Calculated properties

## BaNi2Ge in Pmmn
PBEsol+DMFT at 600 K with a fixed double counting results
smaller of the magnetic-ion shares of the valence and conduction band edge states in DMFT, taken as 0 when no gap exists or a wide band sets it: 0.00 %

## Sc2Ag3Ge3 in Imma
DFT-r2SCAN results
average volume per atom: 18.2 A^3/atom

## Fe<sub>7</sub>O<sub>8</sub> in No. 2
r2SCAN+U results
max. atomic moment: 3.97 μ_B
net magnetization: 0.29 T
energy gain of the FM state over the most stable alternative spin configuration: -42 meV per magnetic atom

## CdIn<sub>2</sub>SiAs<sub>4</sub> in No. 121
r2SCAN+rVV10 results
calculated lowest direct bandgap: 0.66 eV

## NbCO<sub>4</sub> in No. 136
r2SCAN+rVV10 results
calculated bandgap energy: 3.04 eV

## Pt2NiGa in I4/mmm
DFT-r2SCAN results
volumetric mass density: 15.59 g/cm^3
decomposition energy ΔE<sub>d</sub> (compound minus competing phases): 15 meV atom⁻¹
E<sub>coh</sub> per atom: 5.17 eV per atom
density of states at the Fermi level: 0.48 per eV per atom

## ZnGaCN3 in Cc
r2SCAN+rVV10 results
total magnetic moment per atom: 0.00 Bohr magnetons per atom

## Y<sub>2</sub>CrCo<sub>3</sub> in No. 166
DFT-PBEsol results
volumetric mass density: 7.64 g/cm^3
decomposition energy ΔE<sub>d</sub> (compound minus competing phases): 63 meV atom⁻¹
density of states at the Fermi level: 0.77 per eV per atom

## AgCuPdO<sub>2</sub> in No. 2
DFT-r2SCAN results
total magnetic moment per atom: 0.00 Bohr magnetons per atom

## Cs<sub>2</sub>Mg<sub>3</sub>Te<sub>4</sub> in No. 72
r2SCAN+rVV10 results
volumetric mass density: 4.19 g/cm^3
decomposition energy ΔE<sub>d</sub> (compound minus competing phases): -55 meV atom⁻¹
E<sub>coh</sub> per atom: 3.12 eV per atom

## monoclinic GaNbSbO₅ in C2
r2SCAN+rVV10 results
E<sub>form</sub>: -2.23 eV per atom

## Y<sub>2</sub>Ir<sub>3</sub>In in No. 166
DFT-r2SCAN results
modulus of rigidity: 62 GPa
Young's modulus: 166 GPa

## Tl2NiGeO5 in P1
r2SCAN+U results
volumetric mass density: 7.81 g/cm^3
decomposition energy ΔE<sub>d</sub> (compound minus competing phases): 84 meV atom⁻¹

## Co<sub>3</sub>H in No. 194, double counting: fixed, kelvin: 600
PBEsol+DMFT at 600 K with a fixed double counting, paramagnetic results
DMFT-calculated electronic gap of the paramagnet: 0.0 eV
effective mass enhancement from dynamical mean-field theory: 2.10
Sommerfeld coefficient γ per formula unit from DMFT: 55.8 mJ/(mol K²)
largest long-time local moment (z component, paramagnetic DMFT): 0.80 μ_B
maximum instantaneous local moment along a single axis (DMFT): 1.65 μ_B

## Co<sub>3</sub>Si<sub>5</sub> in No. 12, u: 8.4, double counting: fixed, bands: r2scan, kelvin: 600
r2SCAN+DMFT at 600 K with U = 8.4 eV and a fixed double counting, paramagnetic results
DMFT-calculated electronic gap of the paramagnet: 0.0 eV
effective mass enhancement from dynamical mean-field theory: 1.13
Sommerfeld coefficient γ per formula unit from DMFT: 4.1 mJ/(mol K²)
largest long-time local moment (z component, paramagnetic DMFT): 0.06 μ_B
maximum instantaneous local moment along a single axis (DMFT): 1.28 μ_B

## Mn<sub>5</sub>GeB<sub>2</sub> in No. 140
DFT-r2SCAN results
volumetric mass density: 7.15 g/cm^3
decomposition energy ΔE<sub>d</sub> (compound minus competing phases): 53 meV atom⁻¹
E<sub>coh</sub> per atom: 4.31 eV per atom
density of states at the Fermi level: 0.57 per eV per atom

## Ti2TaC2 in P-3m1
DFT-PBEsol results
B<sub>0</sub>: 190 GPa

## Ti2BC in P-3m1
DFT-r2SCAN results
total magnetic moment per atom: 0.00 Bohr magnetons per atom

## ZrTe in I41md, (001) surface
DFT-r2SCAN results
surface energy: 1.24 J m-2

## Fe<sub>11</sub>O<sub>16</sub> in No. 10
r2SCAN+U results
E<sub>form</sub>: -1.62 eV per atom

## TiTaCo<sub>6</sub> in No. 225, double counting: fixed, bands: pbesol, kelvin: 600
PBEsol+DMFT at 600 K with a fixed double counting, paramagnetic results
DMFT-calculated electronic gap of the paramagnet: 0.0 eV
effective mass enhancement from dynamical mean-field theory: 1.54
Sommerfeld coefficient γ per formula unit from DMFT: 34.3 mJ/(mol K²)
largest long-time local moment (z component, paramagnetic DMFT): 0.29 μ_B
maximum instantaneous local moment along a single axis (DMFT): 1.60 μ_B

## ScCoNi<sub>3</sub>As<sub>4</sub> in No. 6
r2SCAN+rVV10 results
volumetric mass density: 7.33 g/cm^3
decomposition energy ΔE<sub>d</sub> (compound minus competing phases): 84 meV atom⁻¹
E<sub>coh</sub> per atom: 4.52 eV per atom
density of states at the Fermi level: 0.47 per eV per atom

## RbLi(NO3)2 in P212121, start: r²SCAN
GW (G0W0@r2SCAN) results
calculated bandgap energy: 8.13 eV

## Sr<sub>3</sub>NiO<sub>5</sub> in No. 71
r2SCAN+U results
E<sub>form</sub>: -2.33 eV per atom

## TaBF<sub>8</sub> in No. 4
PET-MAD, harmonic, on a structure that the potential relaxed and DFT didn't results
MLIP-predicted lowest ω<sub>opt</sub>(Γ) (< 0 if imaginary): 36 1/cm
maximum phonon frequency at Γ from a machine-learned interatomic potential (no NAC): 1428 1/cm
lowest cell-doubling zone-boundary phonon frequency (MLIP, imaginary modes shown as negative): 13 1/cm
maximum phonon frequency (machine-learning potential): 1460 1/cm

## PdPb2Se in R-3m
r2SCAN+rVV10 results
B<sub>0</sub>: 65 GPa

## ThFe2As2 in I4/mmm
DFT-r2SCAN results
total magnetic moment per atom: 0.00 Bohr magnetons per atom

## ZnScNb<sub>2</sub>N<sub>5</sub> in No. 8
DFT-r2SCAN results
average volume per atom: 12.1 A^3/atom

## AlF<sub>3</sub> (aluminium fluoride) in No. 92
DFT-r2SCAN results
volumetric mass density: 2.81 g/cm^3
decomposition energy ΔE<sub>d</sub> (compound minus competing phases): 230 meV atom⁻¹
E<sub>coh</sub> per atom: 5.20 eV per atom
lab value: AlF3 (R-3c): cohesive energy = 2067.5 kJ/mol, or 5.3571 eV per atom (298.15 K, enthalpy of atomisation at 298 K); AlF3 (trigonal, R-3c): density = 3.1 g/cm³

## Fe<sub>8</sub>Si (3-1-21) in No. 148
DFT-r2SCAN results
surface energy: 2.57 J m-2

## Heusler Au<sub>2</sub>MnIn
DFT-PBEsol results
remark: the magnetic order is undecided
total magnetic moment per atom: 0.98 Bohr magnetons per atom

## Ru<sub>2</sub>P<sub>2</sub>Se in No. 164
r2SCAN+rVV10 results
total magnetic moment per atom: 0.00 Bohr magnetons per atom